{"formula": "Sn on Ga's site near the interface of amorphous Al2O3 on amorphous InGa3Zn2O8", "case": "0.7 Å into the amorphous InGa3Zn2O8 from interface 1", "xc": "DFT-r2SCAN", "remark": "one site in one model; one charge is only metastable; the glass itself may hold the carrier; includes a wider rearrangement of the stack; the same calculation in HSE06 missed its lab check", "(+1/-1) charge transition level above the a-InGa3Zn2O8 VBM [eV]": 1.88}